With DFT (r2SCAN), we obtain for Mn2Fe [C2/m] (remark: doubtful: it includes the strain energy of another functional's geometry) a ΔHf of 0.53 eV atom⁻¹.
With r²SCAN+D3(BJ)-ATM, we obtain for an atomically thin sheet of monoclinic SbSeCl [No. 12] (N = 2 layers) an energy of cleavage of 0.23 J/m^2.
With PET-OMat-S (machine-learned potential), we obtain for a (100)-oriented tetragonal FeCo₃ surface [No. 139] (film 3.5 angstroms in thickness) a surface energy γ of 2.57 J/m^2.
With HLE16, we obtain for Sc4SiGe3O14 [P1] an electron effective mass m* of 4.32 m0.
Calculations on Au substituting for Pd in hexagonal Zr₂PdAl₃ [No. 194] (1 out of 6) with mBEEF yield a density of states N(E) averaged over approximately EF ± 0.4 eV of 0.812 states/eV per atom.
With hybrid DFT (HSE06), we obtain for Ba2LiCuAs2 [Amm2] a calculated electronic band gap of 0.81 eV.
With DFT (PBEsol), we obtain for monoclinic SrMg₃Hf₂Zr₂Sb₈ [No. 12] a ΔHf of -0.46 eV atom⁻¹.
Calculations on a neutral missing S atom (site 2 of 3) in trigonal Pt₄S₃Te₅ [No. 156] (36-atom supercell) with rVV10 yield a density of states N(E) averaged over approximately EF ± 0.4 eV of 0.422 states/eV per atom.
With vdW-DF2, we obtain for Al substituting for Ge (site 1 of 8) in monoclinic TaNb₂MoGe₈ [No. 6] (1 out of 16) a substitution energy E_sub of 0.13 eV.
Calculations on the (110) surface of Cu2HgGeS2Se2 [Fmm2] (14.0 Å film) with DFT-LDA (remark: doubtful: it includes the strain energy of another functional's geometry) yield a surface energy γ of 0.75 J/m^2.
Calculations on a (101̄0)-oriented hexagonal Sc₃PtZn₃Si₂ surface [No. 189] (film 22.5 angstroms in thickness) with DFT (PBEsol) yield a work function of 3.40 eV.
With hybrid DFT (HSE06), we obtain for monoclinic Cu₂SnS₃ (dicopper tin trisulfide) [No. 9] a calculated largest gap near EF of 0.776 eV and a calculated electronic gap between occupied and empty levels of 0.776 eV.
With hybrid DFT (HSE06), we obtain for a (110)-oriented cubic Ba₂YMoO₆ surface [No. 225] (film 11.8 angstroms in thickness) (remark: doubtful: it includes the strain energy of another functional's geometry) a surface energy γ of 1.16 J/m^2.
With MACE-MPA-0 (machine-learned potential), we obtain for Na3Ba3SbBi2 [P-62m] an arithmetic mean of the Voigt and Reuss shear moduli of 13.59 GPa, an aggregate Young's modulus Y (VRH) of 34.08 GPa, an elastic tensor component C11 of 37.64 GPa, an elastic tensor component C12 of 14.96 GPa, an elastic tensor component C13 of 14.33 GPa and an elastic tensor component C33 of 46.38 GPa.
With PET-OMat-S (machine-learned potential), we obtain for Si substituting for Ga (site 3 of 4) in monoclinic Ga₄Al₃N₅P₂ [No. 8] (1 out of 8) a substitution energy E_sub of -0.30 eV.
With DFT-LDA, we obtain for the (100) surface of Ag2GeSSe2 [Cmc21] (6.1 Å film) an electron affinity (EA) of 4.68 eV.